Computed values

Calculations on neutral v_Ga (site 2 of 5) in InGa5P6 [#6] (simulation box of 24 atoms) with DFT-r2SCAN (remark: doubtful: the moment doesn't fit the electron count, so bands are partly filled on this k-mesh) yield a M_tot per cell of 1.469 Bohr magnetons and a max. atomic spin moment m_s of 0.282 Bohr magnetons. Calculations on Cd3Se2Te [#9] with DFT-r2SCAN yield a calculated direct gap E_g,dir of 1.057 eV. Calculations on Ni_Cu in SrCuGe [#129] (substitution level 1/8) with DFT (LDA) (remark: doubtful: it includes the strain energy of another functional's geometry) yield a ΔE_sub of -0.17 eV. With PBEsol+D3(BJ), we obtain for the (001) surface of MgH2OCl2 [Pnma] (5.6 Å film) a VBM depth below vacuum of 5.70 eV. With DFT-HSE06, we obtain for BaMgAuZn(11-20) [#160] (film thickness 9.4 Å) a work function φ of 3.05 eV. With r2SCAN+SOC, we obtain for Ta12Sn3Au [#202] a DOS near E_F (about ±0.4 eV) of 0.969 states/eV per atom. Calculations on Cu substituting for Cr in Hf2Mo3Cr [R-3m] (1 in 4) with DFT-HSE06 yield a DOS near E_F (about ±0.4 eV) of 0.545 states/eV per atom. Calculations on the (10-10) surface of Ta3V3Rh2 [R32] (10.0 Å film) with DFT-r2SCAN yield a mean nearest-neighbour (NN) spacing of 2.533 angstrom, a slab thickness between the outermost nuclei of 8.760 angstrom and a minimum atomic pair distance r_min of 2.461 angstrom. With DFT (LDA), we obtain for neutral Mg_Ag in BaMg6Ag2 [#123] (simulation box of 36 atoms) a DOS near E_F (about ±0.4 eV) of 0.504 states/eV per atom. Calculations on HfTa4CN3 [#8] with SG4 yield a cell volume per atom of 11.7 Å³ per atom. With PET-MAD-S 1.6 (machine-learned potential), we obtain for AgSn4 [#125] a cell volume per atom of 25.7 Å³ per atom. Calculations on vacancy-ordered double perovskite cesium hexabromostannate(111) [#225] (film thickness 6.2 Å) with DFT (LDA) (remark: doubtful: it includes the strain energy of another functional's geometry) yield a surface energy σ of 0.13 J m⁻². Calculations on Mg4Pt4ZnIn3 [#215] with DFT-PBEsol yield a cell volume per atom of 20.2 Å³ per atom. Calculations on SrPtGa3 [I4mm] with HISS yield a DOS near E_F (about ±0.4 eV) of 0.343 states/eV per atom. With DFT-r2SCAN, we obtain for Zn_Pd (site 3 of 3) in vysotskite (palladium sulfide) (substitution level 1/16) a ΔE_sub of -0.17 eV. With r2SCAN+rVV10, we obtain for SnGeTe3 [P-31m] a DOS near E_F (about ±0.2 eV) of 0.366 states/eV per atom. Calculations on neutral v_Y (next to 4 Ga and 3 Pd) in Y2PdGa [#11] (simulation box of 32 atoms) with DFT-HSE06 yield a DOS near E_F (about ±0.4 eV) of 0.552 states/eV per atom. With DFT-r2SCAN, we obtain for Rb2NbSeCl5 [#107] a cell length a of 7.141 angstrom and a lattice parameter c of 10.31 angstrom. Calculations on a (100) film of ScHfIr2 (about 9 Å thick ({110} on the underlying cubic axes), with Cu for the outermost Ir) with DFT-PBEsol (remark: doubtful) yield a DOS near E_F (about ±0.2 eV) of 0.912 states/eV per atom. With DFT-PBEsol, we obtain for ULa2O6 [#164] a cell volume per atom of 14.2 Å³ per atom. With DFT-r2SCAN, we obtain for Zn_Al (site 7 of 8) in Al8PAs3Sb4 [#6] (substitution level 1/16) a cell length a of 7.300 angstrom, a unit-cell edge length b of 4.081 angstrom, a lattice parameter c of 13.70 angstrom, an average distance from the impurity site to the 4 nearest atoms of 2.556 angstrom and a ΔV_atom/V_atom of -0.591 %. With MS0, we obtain for the (100) surface of ThAu2Si2 [I4/mmm] (6.5 Å film) a DOS near E_F (about ±0.2 eV) of 0.522 states/eV per atom. Calculations on a sheet of Sn2Te3 [#166] (number of layers: 3) with DFT-PBEsol (remark: doubtful) yield a DOS near E_F (about ±0.2 eV) of 0.520 states/eV per atom. Calculations on TaMn(110) [#221] (film thickness 6.4 Å) with DFT (LDA) yield a work function φ of 4.96 eV. Calculations on CsKO8Br2 [#166] with SevenNet-l3i5 (machine-learned potential) yield a bulk modulus B of 13 GPa. With DFT-PBEsol, we obtain for a neutral Ge-on-Si antisite in Ge4Si [C2/m] (30-atom cell, Si-rich) an E_f of -0.04 eV. Calculations on neutral Al_Ga (site 4 of 4) in Ga4AlAs4Sb [#160] (30 atoms per supercell, pure elements as reference) with DFT-PBEsol yield an E_f of -0.23 eV. Calculations on Fe5Ir6Ga [#12] with DFT-PBEsol (remark: not the ground state) yield a net spin moment of 0.86 μ_B/atom. Calculations on neutral Ti_Ta (8-fold site) in MgTiTa2O8 [#5] (simulation box of 24 atoms) with SCAN+rVV10 yield a M_tot per cell of 1 Bohr magnetons and a max. atomic spin moment m_s of 0.115 Bohr magnetons. Calculations on P substituting for S (site 1 of 2) in In6TeS2Se3 [P3m1] (25% P) with DD-RSH-CAM (remark: doubtful) yield a calculated highest occupied to lowest unoccupied eigenvalue gap of 0.000 eV, a M_tot per cell of 0.125 Bohr magnetons and a max. atomic spin moment m_s of 0.095 Bohr magnetons. With PET-OMat-S (machine-learned potential), we obtain for Ti4FeNi [P4/mmm] an elastic modulus C44 of 62.38 GPa, a ν_VRH of 0.311, a longitudinal wave speed c_L in a polycrystal of 6.114 km/s, a v_t (polycrystal) of 3.199 km/s and a Debye temperature from elastic constants of 438.3 K. With DFT-HSE06, we obtain for copper(III) oxide (Cu2O3) [#43] a calculated band gap of 1.67 eV.